When an O atom (bonded to 2 In and 2 Zn; 3.53 Å from the defect) at an O vacancy (charge 0; the missing O was bonded to 2 In, 1 Ga and 1 Zn; nearest metals Ga at 1.6 Å, Zn at 1.7 Å, In at 2.5 Å, In at 3.2 Å and Ga at 3.8 Å) in amorphous InGaZnO4 with a low mass density of 5.24 g cm⁻³ is calculated with r2SCAN (remark: not checked against measurements; a learned potential made the glass; with the core hole its sign may differ), the initial-state O 1s core-level shift (CLS) from the mean O binding energy in the defect-free film is -0.11 eV and the O 1s binding energy shift without final-state effects, relative to the same atom in the absence of the defect is 0.00 eV.